At the HSE06 level, AgGa₂Te₃I [Cm] shows a calculated energy gap of 1.33 eV. According to r2SCAN+rVV10, LaCrSb₃ [Pbcm] has an average Bader charge of La of 1.49 e, an average Bader charge of Cr of 0.67 e and an average Bader charge of Sb of -0.72 e.